DFT results

ScAl (space group Pm-3m), dissolved Cr, rich limits set by the pure elements or spontaneous vacancies, ignoring other compounds / RPBE on r²SCAN geometries (remark: the same calculation in r2SCAN missed its lab check; this route is in doubt) / Sc-rich equilibrium activation enthalpy of diffusion via V_Sc, with its most stable site as the zero of energy 3.44 eV / Sc-rich equilibrium activation enthalpy of diffusion via V_Al, with its most stable site as the zero of energy 2.88 eV / Al-rich equilibrium activation enthalpy of diffusion via V_Sc, with its most stable site as the zero of energy 1.49 eV / Al-rich equilibrium activation enthalpy of diffusion via V_Al, with its most stable site as the zero of energy 4.39 eV